Computed values

| crystal | system | theory | remark | result |
|---|---|---|---|---|
| SiO2(0001) (α-quartz, 9.7 geminal silanols/nm²) | surface O atom (bonded to Si, and to Al of the adsorbate; accepting an H bond from O; 0.2 Å below the adsorbate-free surface's top heavy atom) beside the adsorbed product of the step O-H* + AlMe3 → O-AlMe2* + CH4, coverage 0.70 × 10¹⁴ cm⁻² | r2SCAN+rVV10 | the product may have lower forms | bond length O-Si 1.59 Å; bond length O-Al (to the adsorbate) 1.77 Å; hydrogen-bond length from H to its acceptor (accepted from O) 2.14 Å |
| Cl-terminated Si0.5Ge0.5(100)-(2×1) (one Cl per dimer atom) | O atom (bonded to Si and Ge of the surface) of reacted O3 (split into 2 × O (on Si) and O (on Ge and Si)), coverage 0.82 × 10¹⁴ cm⁻² | r2SCAN+rVV10 | one random arrangement of the alloy; other products may be lower | bond length O-Si (to the surface) 1.61 Å; bond length O-Ge (to the surface) 1.79 Å; height above the adsorbate-free surface's top heavy atom -2.1 Å |